Cu3N (space group Pm-3m), +1.5% biaxial strain in the (001) plane by DFT-PBEsol -> strain-induced change in total energy 5.551 meV per atom, ⟨σ∥⟩ (tension positive) 4.305 GPa
orthorhombic ZnSc2Mg (space group Cmmm, #65) by r2SCAN+SOC -> density of states within about 0.4 eV of the Fermi energy 0.848 states/eV per atom
rhombohedral ZnAg2Ba (space group R-3m, #166) by DFT-HSE06 -> enthalpy of formation -0.21 eV/atom
tetragonal In2Ni3PdZr2 (space group P-4m2, #115) by WC -> density of states within about 0.2 eV of the Fermi energy 0.757 states/eV per atom
monoclinic In2CuLiTe3Se (space group Cm, #8) by DFT-r2SCAN -> enthalpy of formation -0.62 eV/atom
Hf3TiRh4As4 (space group P-43m) by SOGGA11 -> enthalpy of formation -1.17 eV/atom
tetragonal Ge5Si3 (space group P-4m2, #115) by DFT-r2SCAN -> enthalpy of formation 0.01 eV/atom
tetragonal Cu3AsTe4 (space group I-42m, #121), +1% uniaxial strain along [100] by DFT-r2SCAN -> c 11.80 Å, theoretical density 6.063 g/cc, mean nearest-neighbour (NN) spacing 2.563 Å, minimum first-shell distance around Cu 2.540 Å, maximum distance from Cu to its first-shell neighbors 2.565 Å, average Poisson strain -0.376 %
K3P (space group P63/mmc) by HSE06@PBE -> calculated minimum direct band gap 0.999 eV
tetragonal InLiSe2 (space group P-4m2, #115), on the lattice of LiGaSe2 by r2SCAN50 -> calculated minimum direct band gap 5.187 eV; vs experiment: unstrained InLiSe2 (orthorhombic, Pna21): band gap = 2.86 eV (direct)
monoclinic Sc4PAsBi2 (space group P2/m, #10) by HSEsol+SOC -> density of states within about 0.2 eV of the Fermi energy 0.190 states/eV per atom
rhombohedral COTe (space group R3m, #160) by rev-vdW-DF2 (remark: without LO-TO splitting) -> highest phonon wavenumber at q = 0 (without LO–TO splitting) 1912 cm⁻¹
CaMg5Se6 (space group C2/m), +1% biaxial strain in the (100) plane by DFT-PBEsol -> calculated band gap 2.03 eV
PdIn (space group Pm-3m) by M06-SX -> cell volume per atom 17.7 Å^3/atom
trigonal Ta2CN (space group P-3m1, #164) by DFT (LDA) -> density of states within about 0.2 eV of the Fermi energy 0.457 states/eV per atom
monoclinic GeTiO3 (space group P21/m, #11) by rVV10 (remark: doubtful) -> me* 1.93 m_e